Simulation summary

1. Mo2TiS3Se3 (R3), on the lattice of Zr2TiS3Se3: r2SCAN+rVV10 largest spin moment on one atom 1.614 μB